DFT results

Within HSE06, HfNbPd(100) [P4/nmm, no. 129] (6.8 Å thick) is found to have a calculated bandgap energy of 0.00 eV.
Sr4PbS5(100) [I4/mmm, no. 139] (8.4 Å thick) was studied in PET-MAD-S 1.6 (machine-learned potential), where its E_surf equals 0.80 J m⁻².
Within HSE06, cobalt-site iridium (3-fold site) in Co5B2Si [Fmmm, no. 69] (1 of 20 replaced) (remark: doubtful: the cell isn't fully relaxed) is found to have a density of electronic states g(E) within roughly 0.4 eV on either side of the Fermi level of 0.163 states/eV per atom, a DOS spin polarization near E_F of 17.58 %, a net spin magnetisation per cell of 28.05 μB and a largest atomic spin magnetic moment of 1.747 μB.
Within SOGGA, palladium-site scandium in Pd3In [Pm-3m, no. 221] (1 of 24 replaced) (remark: doubtful: it includes the strain energy of another functional's geometry) is found to have a substitution energy of -2.12 eV.
Zinc-site mercury in PdAu2Cu2Zn2 [C2/m, no. 12] (1 of 8 replaced) was studied in HSE12s, where its density of electronic states g(E) within roughly 0.4 eV on either side of the Fermi level equals 0.242 states/eV per atom.
Zr6MnIn2 [P-62m] was studied in PET-OMat-S (machine-learned potential), where its B_0 equals 92 GPa.
A neutral missing platinum atom (site 3 of 3) in Y2Pt4InGa3 [P-4m2, no. 115] (supercell size: 30 atoms) was studied in HSE06, where its density of electronic states g(E) within roughly 0.4 eV on either side of the Fermi level equals 0.376 states/eV per atom.
A neutral missing germanium atom (site 7 of 11) in SnGe11Si4 [P1, no. 1] (32 atoms per supercell, pure elements as reference) was studied in PBEsol, where its formation energy E_f equals 2.43 eV.